Computed values

- SiOCH, modeled as methylated amorphous SiO2 with 2.8 Si-CH3 and 1.4 OH per nm², reaction OH* + HexSH → C6H13S* + H2O (HexSH = hexanethiol), supercell area of 1.45 nm²: ωB97M-V//r2SCAN+rVV10 with a CCSD(T) cluster correction (remark: r2SCAN+rVV10 missed its lab check on barriers; one patch of a glass that a learned potential made; the slab may have a lower form) apparent barrier (transition state vs. separated reactants) 1.06 eV
- bare Ru(0001) surface, reaction Hf(NEtMe)4 → C12H31HfN4* + H* (by C-H scission; Hf(NEtMe)4 = tetrakis(ethylmethylamido)hafnium) at a full inhibitor layer of (dimethylamino)trimethylsilane (bound by SiMe3(NMe2) → SiC5H14N* + ½ H2; 1.9 per nm²), supercell area of 1.57 nm²: optB88-vdW//r2SCAN+rVV10 (remark: not checked against measurements; an unconfirmed saddle; the inhibitors move aside, over an unknown barrier) apparent barrier (transition state vs. separated reactants) -0.10 eV, surface reaction barrier starting from the adsorbed state 0.78 eV, change in transition-state energy on inhibition, inhibited minus uninhibited, most favourable site on each surface 2.52 eV
- amorphous Si3N4 with 4.3 NH2 and 4.3 NH per 100 Å² of surface, reaction Ru(tmm)(CO)3 → Ru(tmm)(CO)2* + CO (Ru(tmm)(CO)3 = tricarbonyl(trimethylenemethane)ruthenium) at a full inhibitor layer of hexafluoroacetylacetone (enol) (bound by Hhfac + NH2* → C5HO2F6* + NH3; 1.7 per nm²), less one molecule per cell,, supercell area of 1.16 nm²: r2SCAN+rVV10 (remark: not checked against measurements; an unconfirmed saddle; its edge-sharing tetrahedra may be unusually reactive; one patch of a glass that a learned potential made; the slab has a lower form) apparent barrier (transition state vs. separated reactants) 1.09 eV, surface reaction barrier starting from the adsorbed state 1.86 eV, change in transition-state energy on inhibition, inhibited minus uninhibited, most favourable site on each surface 0.17 eV